Simulation summary

Sc$_3$Sb$_2$Bi (P6$_3$/mmc, #194) by r2SCAN -> formation energy -1.04 eV per atom
cadmium lead zinc oxide (CdPb$_3$Zn$_2$O$_6$) (Cmm2, #35) by vdW-DF-cx (remark: doubtful: it includes the strain energy of another functional's geometry) -> formation energy -1.07 eV per atom
BeSrCaFeO6 (F-43m) by HSE06 (remark: doubtful: it includes the strain energy of another functional's geometry) -> formation energy -1.17 eV per atom
Sr-In-Ag-Ga compound Sr$_2$InAg$_4$Ga$_3$ (P$\bar{4}$m2, #115) by MS0 (remark: doubtful: it includes the strain energy of another functional's geometry) -> formation energy -0.38 eV per atom